DFT results

## DyWO₄Cl (space group C2/m)
r2SCAN meta-GGA results
bulk modulus: 80 GPa

## K₇BaY₂B₁₅O₃₀ (space group R32)
r2SCAN meta-GGA results
bulk modulus: 55 GPa

## Er5Ni2Te2 (space group Cmcm)
r2SCAN meta-GGA results
bulk modulus: 64 GPa

## Ti₈Ir₇Al₁₅ (space group Imm2)
r2SCAN meta-GGA results
bulk modulus: 175 GPa

## Zr₂TiN₂ (space group C2/m)
r2SCAN meta-GGA results
bulk modulus: 203 GPa

## Sr₂PdGa₃Al₄ (space group P4̄m2)
r2SCAN meta-GGA results
bulk modulus: 66 GPa

## Ca₂LaNbO₆ (space group R3)
r2SCAN meta-GGA results
bulk modulus: 122 GPa

## La₃SbN (space group P4/mbm)
r²SCAN+rVV10 results
bulk modulus: 80 GPa

## YIrAl₄Si₂ (space group P4/mmm)
r2SCAN meta-GGA results
bulk modulus: 112 GPa

## Pb₂CoWO₆ (space group C2/m)
r²SCAN+U results
bulk modulus: 149 GPa

## Ba₂₀Ta₈O₃₉ (space group C2)
r2SCAN meta-GGA results
bulk modulus: 96 GPa

## K₃Ir₂O₆ (space group R3̄)
r2SCAN meta-GGA results
bulk modulus: 59 GPa

## CoGe (space group P6/mmm)
r2SCAN meta-GGA results
bulk modulus: 178 GPa

## Sc₃HfIr₂ (space group Pmc2₁)
r2SCAN meta-GGA results
bulk modulus: 106 GPa

## Cu₂SiTe₃ (space group Imm2)
r²SCAN+rVV10 results
bulk modulus: 62 GPa

## Ti₄InC₂Sb (space group P6̄m2)
r2SCAN meta-GGA results
bulk modulus: 141 GPa